Simulation summary

[harmonic transition-state theory on r2SCAN+rVV10//rev-vdW-DF2] cyclo[CH2CH2CHCHCH2CHCHCH]_ads → cyclo[CH2CHCHCHCH2CHCHCH]_ads + H_ads at the rhodium (111) surface (remark: the same calculation in rev-vdW-DF2 missed its lab check on barriers; the slab's lower magnetic state isn't used): log10 of the forward rate constant in s⁻¹ at 200 °C = 10.1, log10 of the forward rate constant in s⁻¹ at 300 °C = 10.6, log10 of the forward rate constant in s⁻¹ at 400 °C = 11.0, log10 of the site-normalized backward rate constant in s⁻¹ at unit coverages, 300 °C = 5.4
[harmonic transition-state theory on optB88-vdW//rev-vdW-DF2] elementary step *N2H4 → 2 *NH2 on Ru(0001) in the presence of 9.8 preadsorbed NH species per nm², slab cell with a surface area of 1.02 nm² (remark: the same calculation in rev-vdW-DF2 missed its lab check on clean surfaces' barriers; the layer rearranges into a higher form than its reference, and a lower one may exist; the barrier may be too high, as the path starts above the reactants' lowest state): log10 of the forward rate constant in s⁻¹ at 200 °C = 7.6, log10 of the forward rate constant in s⁻¹ at 300 °C = 8.4, log10 of the forward rate constant in s⁻¹ at 400 °C = 9.0, log10 of the site-normalized backward rate constant in s⁻¹ at unit coverages, 300 °C = -0.4
[harmonic transition-state theory on r2SCAN+rVV10//rev-vdW-DF2] reaction Ir(MeCp)(cod)* + O* → Ir(cyclo[CCH2CH2CHCHCH2CH2CH])(MeCp)* + OH* on Ir(111), cod: 1,5-cyclooctadiene (remark: the same calculation in rev-vdW-DF2 missed its lab check on barriers; a lower path, on which other bonds change too, may exist): log10 of the forward rate constant in s⁻¹ at 200 °C, per site at unit coverages = 2.1, log10 of the forward rate constant in s⁻¹ at 300 °C, per site at unit coverages = 4.1, log10 of the forward rate constant in s⁻¹ at 400 °C, per site at unit coverages = 5.5, log10 of the site-normalized backward rate constant in s⁻¹ at unit coverages, 300 °C = -17.9
[harmonic transition-state theory on r2SCAN+rVV10//rev-vdW-DF2] the reaction MoBr4* + Si* → MoBr3* + SiBr* on Si-terminated Mo3Si(110) (remark: the same calculation in rev-vdW-DF2 missed its lab check on barriers; the saddle has no imaginary mode on a rigid slab; the barrier may be too low, as DFT didn't follow the whole path): log10 of the forward rate constant in s⁻¹ at 200 °C, per site at unit coverages = 7.1, log10 of the forward rate constant in s⁻¹ at 300 °C, per site at unit coverages = 8.1, log10 of the forward rate constant in s⁻¹ at 400 °C, per site at unit coverages = 8.8, log10 of the site-normalized backward rate constant in s⁻¹ at unit coverages, 300 °C = 4.4
[harmonic transition-state theory on rev-vdW-DF2] the reaction SiC* → C* + Si* on Al-terminated γ-TiAl(110) (remark: this method missed its lab check on barriers): log10 of the forward rate constant in s⁻¹ at 200 °C = 5.5, log10 of the forward rate constant in s⁻¹ at 300 °C = 6.8, log10 of the forward rate constant in s⁻¹ at 400 °C = 7.7, log10 of the site-normalized backward rate constant in s⁻¹ at unit coverages, 300 °C = 11.2
[harmonic transition-state theory on optB88-vdW//rev-vdW-DF2] surface reaction cyclo[CH2CH2CH2CH2CH2CH]* → cyclo[CH2CH2CH2CH2CHCH]* + H* over the Al-terminated (110) plane of Al3Ti (remark: the same calculation in rev-vdW-DF2 missed its lab check on barriers): log10 of the forward rate constant in s⁻¹ at 200 °C = 1.2, log10 of the forward rate constant in s⁻¹ at 300 °C = 3.3, log10 of the forward rate constant in s⁻¹ at 400 °C = 4.8, log10 of the site-normalized backward rate constant in s⁻¹ at unit coverages, 300 °C = 5.0
[harmonic transition-state theory on r2SCAN+rVV10//rev-vdW-DF2] the reaction CCCHCHCC* → CHCHCC* + C2* on Mo(111) (remark: the same calculation in rev-vdW-DF2 missed its lab check on barriers): log10 of the forward rate constant in s⁻¹ at 200 °C = 0.3, log10 of the forward rate constant in s⁻¹ at 300 °C = 2.6, log10 of the forward rate constant in s⁻¹ at 400 °C = 4.2, log10 of the site-normalized backward rate constant in s⁻¹ at unit coverages, 300 °C = 0.5
[harmonic transition-state theory on r2SCAN+rVV10//rev-vdW-DF2] reaction C2H2* → 2 CH* on Si-terminated hexagonal MoSi2(10-11) (remark: the same calculation in rev-vdW-DF2 missed its lab check on barriers; a much lower path may exist): log10 of the forward rate constant in s⁻¹ at 200 °C = -5.0, log10 of the forward rate constant in s⁻¹ at 300 °C = -1.7, log10 of the forward rate constant in s⁻¹ at 400 °C = 0.5, log10 of the site-normalized backward rate constant in s⁻¹ at unit coverages, 300 °C = -2.1, log10 of the reactive sticking coefficient at 300 °C = 0.0
[harmonic transition-state theory on RPBE//rev-vdW-DF2] surface dissociation step AlHCl* + * → AlCl* + H* on Al/Sc-terminated Al3Sc(111): log10 of the forward rate constant in s⁻¹ at 200 °C = 9.8, log10 of the forward rate constant in s⁻¹ at 300 °C = 10.4, log10 of the forward rate constant in s⁻¹ at 400 °C = 10.9, log10 of the site-normalized backward rate constant in s⁻¹ at unit coverages, 300 °C = 8.4
[harmonic transition-state theory on rev-vdW-DF2] reaction Hacac* → acac* + H* on Co/Si-terminated CoSi(100), Hacac: acetylacetone (enol), acac: acetylacetonate (remark: this method missed its lab check on barriers): log10 of the forward rate constant in s⁻¹ at 200 °C = 8.1, log10 of the forward rate constant in s⁻¹ at 300 °C = 9.0, log10 of the forward rate constant in s⁻¹ at 400 °C = 9.7, log10 of the site-normalized backward rate constant in s⁻¹ at unit coverages, 300 °C = 5.4, log10 of the reactive sticking coefficient at 300 °C = 0.0
[harmonic transition-state theory on optB88-vdW//rev-vdW-DF2] reaction Mo(C6H6)2* → Mo(cyclo[CCHCHCHCHCH])(C6H6)* + H* on Mo/N-terminated β-Mo2N(001) (remark: the same calculation in rev-vdW-DF2 missed its lab check on barriers): log10 of the forward rate constant in s⁻¹ at 200 °C = 10.9, log10 of the forward rate constant in s⁻¹ at 300 °C = 11.3, log10 of the forward rate constant in s⁻¹ at 400 °C = 11.6, log10 of the site-normalized backward rate constant in s⁻¹ at unit coverages, 300 °C = -15.4, log10 of the reactive sticking coefficient at 300 °C = 0.0
[harmonic transition-state theory on rev-vdW-DF2] SiCl4(ads) → SiCl3(ads) + Cl(ads) on the W(110) surface (remark: this method missed its lab check on barriers; the saddle is mainly another motion than the bond's breaking): log10 of the forward rate constant in s⁻¹ at 200 °C = 11.7, log10 of the forward rate constant in s⁻¹ at 300 °C = 11.8, log10 of the forward rate constant in s⁻¹ at 400 °C = 11.9, log10 of the site-normalized backward rate constant in s⁻¹ at unit coverages, 300 °C = -11.3, log10 of the reactive sticking coefficient at 300 °C = -0.1
[harmonic transition-state theory on RPBE//rev-vdW-DF2] CHCHCCHCH* → CHCHC* + C2H2* on Ni-terminated δ-Ni2Si(100) (b < a < c): log10 of the forward rate constant in s⁻¹ at 200 °C = -3.1, log10 of the forward rate constant in s⁻¹ at 300 °C = -0.3, log10 of the forward rate constant in s⁻¹ at 400 °C = 1.7, log10 of the site-normalized backward rate constant in s⁻¹ at unit coverages, 300 °C = 4.0
[harmonic transition-state theory on optB88-vdW//rev-vdW-DF2] the reaction Ti(NH2)Cl2* + H* → Ti(NH2)Cl* + HCl* on N/Ti-terminated TiN(100) (remark: the same calculation in rev-vdW-DF2 missed its lab check on barriers; only an estimate, as no saddle converged; a reactant or product has no intact minimum): log10 of the forward rate constant in s⁻¹ at 200 °C, per site at unit coverages = -9.3, log10 of the forward rate constant in s⁻¹ at 300 °C, per site at unit coverages = -5.3, log10 of the forward rate constant in s⁻¹ at 400 °C, per site at unit coverages = -2.4
[harmonic transition-state theory on optB88-vdW//rev-vdW-DF2] reaction acac* → CH3C(O)CHC(CH2)O* + H* on Sc/Si-terminated ScSi(010) (axes c < a < b), acac: acetylacetonate (remark: the same calculation in rev-vdW-DF2 missed its lab check on barriers; the program warned about an electronic state): log10 of the forward rate constant in s⁻¹ at 200 °C = 7.6, log10 of the forward rate constant in s⁻¹ at 300 °C = 8.5, log10 of the forward rate constant in s⁻¹ at 400 °C = 9.1, log10 of the site-normalized backward rate constant in s⁻¹ at unit coverages, 300 °C = 2.5
[harmonic transition-state theory on rev-vdW-DF2] OC(O)CC(O)CF2O(ads) → OC(O)CC(O)CFO(ads) + F(ads) on the Cu(111) surface (remark: this method missed its lab check on barriers): log10 of the forward rate constant in s⁻¹ at 200 °C = 11.5, log10 of the forward rate constant in s⁻¹ at 300 °C = 11.7, log10 of the forward rate constant in s⁻¹ at 400 °C = 11.8, log10 of the site-normalized backward rate constant in s⁻¹ at unit coverages, 300 °C = 5.2